Crystal, Space group, Functional, Remark, Mixing enthalpy with respect to C2/m HfZr7N8 and C2/m HfZr7C8 [meV/atom]
HfZr7C5N3, Cm, r²SCAN+rVV10, doubtful: it includes the strain energy of another functional's geometry, -56.84